Computed values

PBE+D3(BJ) gives a neutral W-on-Mo antisite (site 2 of 2) in WMo3S8 (space group P-6m2) (48-atom cell) a mean outward shift of the defect site's first shell of neighbours of 0.002 Å and a largest shift of a host atom of 0.005 Å.
PBEsol predicts that O-site N (N<sub>O</sub>) (site 2 of 2) in strontium titanium oxide (space group P4/mmm) (doped with 8.33% nitrogen and biaxially strained by +1% in the (001) plane) has a net spin moment of the cell of 1 μB and a largest spin moment on one atom of 0.409 μB.
r2SCAN+D3(BJ) gives Cl-site O (O<sub>Cl</sub>) (site 2 of 4) in SbI<sub>3</sub>Cl<sub>8</sub> (space group P-1) (substituted fraction x = 1/24) a lattice constant a of 7.010 Å, a lattice constant b of 7.021 Å, a lattice constant c of 7.754 Å, a mean distance from the doped site to its nearest neighbour of 1.829 Å and a change in volume per atom of -1.557 %.
PBE gives a neutral missing Si atom (V<sub>Si</sub>) (site 4 of 6) in Si<sub>6</sub>Ge<sub>5</sub>Sn (space group P3m1) (supercell size: 36 atoms) a mean outward shift of the defect site's first shell of neighbours of -0.530 Å and a largest shift of a host atom of 1.977 Å.
PBE gives the ordered W<sub>0.5</sub>Mo<sub>0.5</sub>N(11-20) surface (space group P-6m2) (film thickness 5.7 Å) a work function of 4.42 eV.
r²SCAN predicts that a neutral As-on-Al antisite (As<sub>Al</sub>) (site 3 of 3) in ordered In<sub>0.4</sub>Al<sub>0.6</sub>As (space group Cm) (supercell size: 30 atoms) has a mean outward shift of the defect site's first shell of neighbours of 0.139 Å and a largest shift of a host atom of 0.177 Å.
r2SCAN+rVV10 predicts that Li<sub>6</sub>MnCl<sub>8</sub> (space group Fm-3m) (remark: doubtful) has a hole mass (harmonic mean over directions) of 1.913 m_e.
SevenNet-l3i5 (machine-learned potential) gives a neutral P-on-As antisite in K4ZnPAs (space group R3m) (28-atom cell, from the pure elements) a defect formation energy of 0.21 eV.
PET-OMat-S+D3(BJ) (machine-learned potential) predicts that a neutral missing Te atom (V<sub>Te</sub>) (3-fold site) in antimony tritelluride (space group R-3m) (in-plane strain: -1% biaxial, plane: (0001), cell size: 35 atoms, μ_Sb at the Sb-rich limit) has a defect formation energy of 1.13 eV.
MACE-MPA-0+D3(BJ) (machine-learned potential) predicts that indium(III) phosphide has a bulk modulus of 72 GPa. In experiments on it, the bulk modulus is 72.3 GPa (zincblende).
PBEsol gives a neutral Cr-on-As antisite in LaCrAsS (space group P4/nmm) (32-atom cell) a mean outward shift of the defect site's first shell of neighbours of -0.253 Å and a largest shift of a host atom of 0.253 Å.
PBEsol gives the LaPd<sub>2</sub>Sb<sub>2</sub>(100) surface (space group P4/nmm) (film thickness 4.6 Å) a surface energy of 0.80 J/m².